Q: What does r²SCAN on r²SCAN+rVV10 geometries give for reacted XeF2 (split into Xe (with no bond to the surface) and 2 × F (on Si)) on p(2×2) asymmetric-dimer phase of clean Si0.5Ge0.5(100) (coverage 0.82 per nm²) (remark: one random arrangement of the alloy; other products may be lower)?
A: The vacuum-level shift upon adsorption (vs. the adsorbate-free surface) is 0.22 eV.

Q: What does LAK on r²SCAN geometries give for a Zn atom (bonded to 4 O; 2.69 Å from the defect) at interstitial H (charge +1; as a hydroxyl; nearest metals Zn at 2.3 Å, Zn at 2.4 Å, Zn at 2.5 Å, In at 2.6 Å and Zn at 2.7 Å) in amorphous In-Zn oxide (In:Zn = 1:2) (remark: such values missed their lab check; a learned potential made the glass; includes a lasting rearrangement of the glass)?
A: The zinc-67 quadrupolar coupling C_Q is 9.6 MHz.

Q: What does ωB97M-V//r²SCAN+rVV10 give for the reaction Al* + 3 F* + C2H6(g) → Al vacancy + AlF2(C2H5)(g) + HF(g) at a top Al atom (originally bonded to 5 F) on α-AlF3(11-20) slab (1.39 nm² cell) (remark: r2SCAN+rVV10 missed its lab check on which materials etch)?
A: The overall reaction energy per removed atom is 5.85 eV.

Task: estimate the LAK on r²SCAN geometries result for a Zn atom (bonded to 5 O; to 3 O without the defect; 2.59 Å from the defect) at interstitial H (charge +1; as a hydroxyl; nearest metals Zn at 2.4 Å, Ga at 2.4 Å, Ga at 2.6 Å, Zn at 2.6 Å and Ga at 2.8 Å) in gallium zinc oxide (amorphous, 2 Ga per 1 Zn) (remark: such values missed their lab check; a learned potential made the glass; includes a lasting rearrangement of the glass).
Answer: zinc-67 quadrupolar coupling C_Q 28.3 MHz

Q: What does r²SCAN on r²SCAN+rVV10 geometries give for a slab model of the orthorhombic Pca21 ZrO2 (101) surface (free-standing, 6 cation layers) (polar axis c, with 1 × (F⁻ added on the positive face and O replaced by F on the negative face) per 37 Å² cell) (remark: not checked against measurements; the bare film is only metastable)?
A: The reaction energy per pair of surface charges added to the bare film, consuming HF and releasing H2O (negative = favorable) is -3.804 eV.

Task: estimate the PBEsol (partly with r²SCAN force constants) + T-matrix and Boltzmann transport result for an interstitial iron atom in hexagonal InN (charge +2, 4 unpaired electrons, no free-carrier scattering, 1e20 defects/cm³) (remark: the same calculation in r2SCAN missed its lab check on dopants that give free carriers; the defect's scattering is probably a little low; leaves out scattering by the defect's spin or reorientation; the host's gap nearly or wholly closes in this functional).
Answer: average rate of phonon scattering by defects at 0.5 THz from bond-stiffness changes alone 0.013 ns⁻¹, average rate of phonon scattering by defects at 1 THz from bond-stiffness changes alone 0.27 ns⁻¹, average rate of phonon scattering by defects at 1.5 THz from bond-stiffness changes alone 2.0 ns⁻¹, average rate of phonon scattering by defects at 2 THz from bond-stiffness changes alone 13 ns⁻¹, average rate of phonon scattering by defects at 3 THz from bond-stiffness changes alone 77 ns⁻¹ and average rate of phonon scattering by defects at 4 THz from bond-stiffness changes alone 76 ns⁻¹

Q: What does HISS give for iridium at the gallium position in beta-Ga2O3 (on the Ga site with 6 O neighbours at a mean 2.00 Å, net spin 2 μB at charge +2 and 1 μB at charge +1) (remark: such values missed their lab check)?
A: The structural relaxation energy of the q = +2 state from the atomic positions of the q = +1 state is 0.85 eV, the S (q = +2, from the q = +1 geometry) is 15, the effective phonon energy at charge +2, +2/+1 configuration coordinate is 48 meV, the structural relaxation energy of the q = +1 state from the atomic positions of the q = +2 state is 0.87 eV, the S (q = +1, from the q = +2 geometry) is 16 and the effective phonon energy at charge +1, +2/+1 configuration coordinate is 48 meV.

Task: estimate the harmonic transition-state theory on r²SCAN+rVV10//rev-vdW-DF2 result for AlI* → Al* + I* bond scission on Al/Co-terminated CoAl (110) pre-covered with 6.6 O nm⁻² (0.91 nm² cell) (remark: the same calculation in rev-vdW-DF2 missed its lab check on clean surfaces' barriers; the energy of spin polarization is rev-vdW-DF2's; any barrier to entering the layer is left out; the slab's lower magnetic state isn't used).
Answer: log10 of the reactive sticking probability at 300 °C, assuming no blocking by the layer 0.0